Computed values

Al9Hf2Sc (space group P4/mmm)
functional: DFT (r2SCAN)
real part of the relative permittivity at 633 nm: 2.4
ε2 at 633 nm: 15

CuLa2Zn5 (space group Cmcm)
functional: DFT (r2SCAN)
avg. Bader charge (La): 1.41 e
avg. Bader charge (Cu): -0.81 e
avg. Bader charge (Zn): -0.40 e

AuIr3La8Te4 (space group R-3m)
functional: r2SCAN+rVV10
imaginary dielectric function ε2 (interband only) at 3 eV: 16
imaginary dielectric function ε2 (interband only) at 5 eV: 8.7

La2Ni3Sn5 (space group Ibam)
functional: DFT (r2SCAN)
La 5d partial density of states at the Fermi level per eV per La atom: 0.36
La 4f partial density of states at the Fermi level per eV per La atom: 0.094
Ni 3d partial density of states at the Fermi level per eV per Ni atom: 0.39
Sn 5s partial density of states at the Fermi level per eV per Sn atom: 0.041
Sn 5p partial density of states at the Fermi level per eV per Sn atom: 0.20

CuSbS2 (space group Pnma)
functional: hybrid DFT (HSE06)
calculated VBM–CBM gap: 1.50 eV
experiment: band gap 1.5 eV (direct, p-type)

NaInSn2I6 (space group R3)
functional: r2SCAN+rVV10
closest Sn–I contact distance: 3.08 Å
closest Na–I contact distance: 3.18 Å
closest In–I contact distance: 3.38 Å

C4Nb6Rh (space group Cmcm)
functional: DFT (r2SCAN)
n(Nb 4d) per atom summed over filled states: 4.0
centroid of the occupied Nb 4d PDOS (EF = 0): -3.66 eV
n(Rh 4d) per atom summed over filled states: 8.2
centroid of the occupied Rh 4d PDOS (EF = 0): -3.38 eV
n(C 2p) per atom summed over filled states: 3.2
centroid of the occupied C 2p PDOS (EF = 0): -4.54 eV

YSi (space group Pnma)
functional: DFT (r2SCAN)
V/N: 21.7 Å^3/atom

MgMnTe2 (space group P-4m2)
functional: r2SCAN+rVV10
magnetization M: 0.00 μB per atom

ordered CsYbSb0.5P0.5 (space group P4mm)
functional: r2SCAN+rVV10
avg. Bader vol. (Cs): 42.3 Å³
avg. Bader vol. (Yb): 20.1 Å³
avg. Bader vol. (Sb): 54.2 Å³
avg. Bader vol. (P): 44.8 Å³

Br6Cu2SnTl2 (space group C2/m)
functional: r2SCAN+rVV10
m*h,b: 1.6 m₀
effective mass of holes at 14° to the c-axis: 1.7 m₀
hole effective mass at 14° from the normal to the bc plane: 3.1 m₀

MnNi7 (space group Fm-3m)
functional: DFT (r2SCAN)
avg. Bader charge (Mn): 0.67 e
avg. Bader charge (Ni): -0.10 e

Au6ScY2 (space group C2/m)
functional: DFT (r2SCAN)
n(Y 4d) per atom summed over filled states: 2.3
centroid of the occupied Y 4d PDOS (EF = 0): -2.93 eV
n(Sc 3d) per atom summed over filled states: 1.8
centroid of the occupied Sc 3d PDOS (EF = 0): -2.58 eV
n(Au 5d) per atom summed over filled states: 9.6
centroid of the occupied Au 5d PDOS (EF = 0): -4.78 eV

Ag2Cl8NaPt (space group P2/m)
functional: r2SCAN+rVV10
density of states at the Fermi energy: 0.18 per eV per atom

InTi2Zr2 (space group I4/mmm)
functional: DFT (r2SCAN)
V/N: 20.5 Å^3/atom

Ba3FeNaO6 (space group R-3c)
functional: hybrid DFT (HSE06)
calculated smallest direct band-gap energy Eg,dir: 2.65 eV